First-principles data

## Mo3NbV2S12, two-dimensional (2D) nanosheet
DFT-LDA results
electron work function: 6.22 eV

## TiGa3 [Pm-3m], neutral V_Ti, 32-atom host supercell
rVV10 results
N(E) within ~0.4 eV of E_F: 0.458 states/eV per atom

## In2ScAlO6 [P-6m2], neutral V_Sc, 40-atom host supercell
HSE03 results
calculated maximum bandgap in the neighbourhood of the Fermi energy: 2.038 eV
calculated HOMO-LUMO gap: 0.669 eV
total magnetization of the cell: 3 μB
largest local spin magnetic moment μ_spin: 0.634 μB

## fluorite cadmium difluoride [Fm-3m], (1 1 1) surface, thickness t = 19.0 Å
HSE06@PBE results
VBM depth below vacuum: 9.97 eV
measured: CdF2 (Fm-3m): ionisation energy = 11.7 eV (photoemission threshold, UPS)

## ordered Mg0.2Zn0.8S [I-4], (1 0 0) surface, thickness t = 8.6 Å
PBEsol+D3 results
VBM depth below vacuum: 5.86 eV

## tin monocarbide [P63mc], Sn-site vanadium (site 2 of 2), biaxial ε_∥ = +0.8% on (0001), 25% V
DFT (PBEsol) results
total magnetization of the cell: 1 μB

## ZrTi3N4 [C2/m], (010) surface, 4.6 Å film
DFT (PBE) results
remark: doubtful: it includes the strain energy of another functional's geometry
surface energy per unit area: 2.74 J m-2

## LiAuSn [P63/mmc]
r2SCAN+rVV10 results
N(E) within ~0.4 eV of E_F: 0.270 states/eV per atom